{"formula": "cerium-doped HfO2, antipolar orthorhombic phase (Pbca), dopant concentration 12.5% of cation sites", "case": "in-plane lattice fixed to the polar phase's (001) plane at 0% biaxial strain, most stable orientation of this phase, one Hf28Ce4O64 special quasirandom structure", "xc": "r2SCAN+rVV10", "V/N_cation [Å3]": 34.04, "average biaxial film stress σf (compressive negative) [GPa]": 1.5}
{"formula": "polar orthorhombic (Pca21) ZrO2 with Zn on 3.12% of the cation sites and compensating vacancies on 1.56% of the O sites", "case": "(001) film at -2% biaxial strain, one quasi-random Zr31ZnO63 cell, uniform polarization reversal through the tetragonal structure", "xc": "r2SCAN+rVV10", "volume per cation site at the transition state [Å3]": 32.96, "calculated electronic band gap (at the transition state) [eV]": 4.1}
{"formula": "Ga and La co-doped wurtzite AlN (16.7% and 16.7% of cation sites, respectively)", "case": "fully relaxed, one Al32Ga8La8N48 SQS, uniform switching through the layered hexagonal (P6_3/mmc) structure", "xc": "r2SCAN+rVV10", "volume per cation site at the transition state [Å3]": 23.45, "c/a ratio at the saddle point": 1.319, "calculated electronic band gap (at the transition state) [eV]": 2.0}
{"formula": "polar orthorhombic (Pca21) Hf0.5Zr0.5O2 with Ca on 6.25% of the cation sites and compensating vacancies on 3.12% of the O sites", "case": "(111) film at 0% biaxial strain, one quasi-random Hf15Zr15Ca2O62 cell, uniform polarization reversal with the polar and spacer layers swapping roles", "xc": "r2SCAN+rVV10", "volume per cation site at the transition state [Å3]": 33.78, "calculated electronic band gap (at the transition state) [eV]": 4.2}